* gaseous PF4⁺, singlet, cation of: phosphorus tetrafluoride: ωB97X-D3(BJ) center-to-ligand P-F separation 1.486 angstrom, F-P-F bond angle 109 °
* gaseous PFCl, name: chlorofluorophosphorus: ωB97X-D3(BJ) R_P–F 1.593 angstrom, R_P–Cl 2.026 angstrom, Cl-P-F bond angle 100 °
* gaseous PF2, name: phosphorus difluoride: ωB97X-D3(BJ) center-to-ligand P-F separation 1.588 angstrom, F-P-F bond angle 99 °
* the third transition state in the aqueous cleavage of the P-F bond of [PH(O)2-F]⁻ by acid hydrolysis with H3O⁺, 3 further explicit waters, etchant at 1 mol/L, associative path; at this point: P-F breaks and 2 H transfers: B3LYP-D4/C-PCM d(P–F) for the bond to the leaving group 2.082 angstrom, modulus of the imaginary frequency ωi 137 cm-1
* gaseous PFCl2⁻, doublet, anion of: dichlorofluorophosphine: ωB97X-D3(BJ) R_P–F 1.606 angstrom, center-to-ligand P-Cl separation 2.355 angstrom, Cl-P-Cl bond angle 178 °, Cl-P-F bond angle 89 °
* gaseous PF3⁺, doublet, cation of: phosphorus trifluoride: ωB97X-D3(BJ) center-to-ligand P-F separation 1.504 angstrom, F-P-F bond angle 109 °